DFT results

With rVV10, we obtain for As at the Se position (site 2 of 5) in Nb₂Mo₂S₃Se₅ [P3m1] (1 of 15 replaced) a substitution energy of 1.33 eV.
With r2SCAN, we obtain for Cd at the Au position in KAuC₂ [P4/mmm] (1 of 8 replaced) (remark: doubtful) a substitution energy of 1.45 eV.
With MACE-MPA-0 (machine-learned potential), we obtain for Ag substituting for Pd in Be12Pd [I4/mmm] (1 in 4) a substitution energy of 2.08 eV.
Calculations on I at the Te position (next to 5 Ba and 1 Ca) in ordered Ba₀.₇₅Ca₀.₂₅Te [Cmmm] (1 of 16 replaced) with HSE06 (remark: doubtful: it includes the strain energy of another functional's geometry) yield a substitution energy of 0.74 eV.
With r2SCAN, we obtain for Ta substituting for Zr in Hf3ZrBi2P2 [P3m1] (1 in 4) a substitution energy of 1.81 eV.
With PBEsol, we obtain for In at the Mo position in Mo₂GaC MAX phase (1 of 16 replaced) a substitution energy of 2.64 eV.
With PET-MAD-S 1.6 (machine-learned potential), we obtain for Cd at the Sn position in Zr₅Sn₃ [P6₃/mcm] (1 of 12 replaced) a substitution energy of 1.75 eV.
Calculations on Hg at the Sb position in rhombohedral antimony tritelluride (1 of 14 replaced) with HSE06 (remark: doubtful: it includes the strain energy of another functional's geometry) yield a substitution energy of 0.24 eV.
Calculations on Be at the Si position in zinc orthosilicate [I4̄2d] (1 of 6 replaced) with PBEsol yield a substitution energy of 5.66 eV.
Calculations on Ir substituting for Pt in Pt2PdAl [P4/mbm] (1 in 16) with PET-OMat-S (machine-learned potential) yield a substitution energy of 0.74 eV.
Calculations on Zn substituting for Ni (site 2 of 2) in TiNi4Al5 [P4/mmm] (1 in 16) with r2SCAN yield a substitution energy of 1.43 eV.
With PET-OMat-S (machine-learned potential), we obtain for Fe at the Co position in ScCoTiSi₂ [C2/m] (1 of 6 replaced) a substitution energy of 0.33 eV.
Calculations on Zn substituting for Ti in karrooite (MgTi2O5) [Cmcm] (1 in 12) with r2SCAN yield a substitution energy of 9.51 eV.
With r2SCAN, we obtain for Ni at the Fe position (next to 4 Co and 4 Fe) in inverse Heusler Fe₂CoGe (1 of 16 replaced) a substitution energy of 0.37 eV.
Calculations on In substituting for Au (site 3 of 4) in Au4Ga3Sb3 [P3m1] (1 in 12) with optPBE-vdW (remark: doubtful: it includes the strain energy of another functional's geometry) yield a substitution energy of 0.74 eV.
Calculations on Mg at the Al position (site 2 of 4) in kyanite (Al₂SiO₅) [P1̄] (1 of 8 replaced) with SCAN (remark: doubtful: it includes the strain energy of another functional's geometry) yield a substitution energy of 3.71 eV.
With r²SCAN+SOC, we obtain for In at the Pd position in ScPdNiSi₃ [C2/m] (1 of 8 replaced) (remark: doubtful: it includes the strain energy of another functional's geometry) a substitution energy of 1.63 eV.
Calculations on Pd at the Sn position in A15 V₃Sn (1 of 8 replaced) with r2SCAN yield a substitution energy of 0.22 eV.
Calculations on Pd at the Si position in C40 moly disilicide (1 of 18 replaced) with r2SCAN yield a substitution energy of 1.00 eV.
Calculations on Y at the W position in huanzalaite (magnesium tungsten oxide) (1 of 8 replaced) with r2SCAN (remark: doubtful: two programs disagree under PBEsol) yield a substitution energy of 4.35 eV.
Calculations on Pt substituting for Pd (11-fold site) in ZrPd6Si4 [P-6m2] (1 in 36) with r²SCAN+SOC (remark: doubtful: it includes the strain energy of another functional's geometry) yield a substitution energy of -0.20 eV.
With TM, we obtain for Si at the Ge position in Mg₂Cu₃Ge [R3̄m] (1 of 4 replaced) (remark: doubtful: it includes the strain energy of another functional's geometry) a substitution energy of -0.25 eV.
Calculations on Ge at the Si position (4-fold site) in La₂Pt₄AlSi₃ [C222] (1 of 9 replaced) with MACE-MPA-0 (machine-learned potential) yield a substitution energy of 0.26 eV.
Calculations on Ga at the Co position (site 1 of 2) in Co₃Se₄O₁₀Cl₂ [C2/m] (1 of 6 replaced) with r2SCAN yield a substitution energy of -0.27 eV.
With HSE06, we obtain for Ni at the Fe position (site 2 of 2) in RbKFe₂Se₄ [C2] (1 of 8 replaced) a substitution energy of 1.06 eV.
With MACE-MPA-0 (machine-learned potential), we obtain for Sb substituting for Nb in NbMoSe2Te2 [P-6m2] (1 in 4) (remark: doubtful: it includes the strain energy of another functional's geometry) a substitution energy of 3.03 eV.
Calculations on Ge at the Al position in CuAlSSe [I2₁2₁2₁] (1 of 8 replaced) with PBEsol yield a substitution energy of 2.36 eV.
Calculations on Pb substituting for Sb in Sr2PtNSb [P4/mmm] (1 in 6) with PET-OMat-S (machine-learned potential) yield a substitution energy of 0.77 eV.
With PBEsol, we obtain for Rh substituting for Ir (next to 10 Ir and 2 Ti) in TiIr7 [Fm-3m] (1 in 28) a substitution energy of -0.05 eV.
Calculations on Hf at the Ti position in Ti₂FePd₉ [P4/mmm] (1 of 8 replaced) with PBEsol yield a substitution energy of -0.77 eV.
Calculations on Ce at the Ti position in ramsdellite-type titania (1 of 8 replaced) with GAM yield a substitution energy of 0.13 eV.
Calculations on Pb at the Mo position (next to 2 Cu, 8 Mo and 4 Ru) in Mo₂RuCu [P4mm] (1 of 16 replaced) with MACE-MPA-0 (machine-learned potential) yield a substitution energy of 1.59 eV.